A lithium-on-niobium substitution in niobium diboride in P6/mmm was studied in r²SCAN (remark: not checked against measurements; the ideal crystal is unstable in this method), where its Li impurity formation energy, referenced to bulk Li and bulk Nb equals 0.10 eV.
Within r²SCAN, a substrate-free layer, 0.47 nm thick, parallel to the (01-11) plane of tantalum heminitride in P-3m1 (atomic layers: 6, termination: Ta on N (both surfaces), as-cut outer layer spacing: 0.18 Å) (remark: not checked against measurements) is found to have an excess energy with respect to bulk at 0 K of 0.706 eV/atom and an energy relative to bulk, normalised to the nominal surface area (T = 0 K) of 1.98 J/m^2.
Within HSE06 on r2SCAN geometries, an O atom (bonded to 1 In, 1 Ga and 1 Zn; to 1 In, 1 Ga and 2 Zn without the defect; 2.23 Å from the defect) at an O vacancy with one H 3.2 Å away (charge -1; as H on metal; the missing O was bonded to 3 In and 1 Ga; the metals nearest to the vacant site are Zn at 1.4 Å, In at 1.8 Å, In at 2.3 Å, Ga at 3.0 Å and Ga at 3.5 Å) in amorphous InGaZnO4 of low density (5.53 g/cm³) (remark: such values missed their lab check; a learned potential made the glass; metals trap two of the electrons, and in HSE06 such forms are almost never as stable as charge +1; includes a lasting rearrangement of the glass) is found to have a C_Q(¹⁷O) of 5.89 MHz.
Within LAK on r2SCAN geometries, an O atom (bonded to 3 In at 2.04 to 2.10 Å) in a-InZnO (In:Zn = 1:2) (undefected host, quenched structure no. 5) (remark: such values missed their lab check; a learned potential made the glass; the sign means little, as η is near 1) is found to have a C_Q(¹⁷O) of 3.93 MHz.